{"compound": "CsCl-type AlRh", "system": "(110) slab, 10.6 Å film", "method": "PBE", "work function [eV]": 4.85}